Computed values

methylated amorphous SiO2 with 2.8 Si-CH3/nm² and 1.4 OH/nm² (model of SiOCH), reaction O-H* + Ru(tmm)(CO)3 → O-Ru(CO)3(tmm·H)* (Ru(tmm)(CO)3 = tricarbonyl(trimethylenemethane)ruthenium) at a full inhibitor layer of tris(dimethylamino)(methyl)silane (bound by SiMe(NMe2)3 + H* → SiC5H15N2* + C2H7N; 0.7 per nm²), 1.45 nm² cell, gas at 10 Pa / transition-state theory on optB88-vdW//r2SCAN+rVV10 (remark: not checked against measurements; one patch of a glass that a learned potential made; the slab may have a lower form; with estimated vibrations) / log10[k(250 °C)/s⁻¹] for the adsorbed precursor state reacting -3.6